β-molybdenum diboride by rSCAN → density of states within about 0.2 eV of the Fermi level 0.301 states/eV per atom